Calculated properties

formula  symmetry  method  computed direct band gap [eV]
B4 Fe1 Na3 O9  No. 11  HSE06  4.53